First-principles data

Crystal; Case; Theory; Remark; Shortest adsorbate–surface Cl–Si distance (Cl of the adsorbate, Si of the surface) [Å]; Vertical distance of the precursor's Mo above the undisturbed layer's highest heavy atom [Å]; q_Bader of the adsorbed molecule [e]
bare CoSi2(111) slab with a Si-Co-Si top trilayer; "MoCl5 adsorbed on a full inhibitor layer of (dimethylamino)trimethylsilane (bound by SiMe3(NMe2) → SiC5H14N* + H*; 2.7 per nm²), less one molecule per cell,, slab cell with a surface area of 1.10 nm²"; r2SCAN+rVV10; the adsorbed precursor is ionized, so this holds only at about one per cell; 3.49; -0.5; -0.68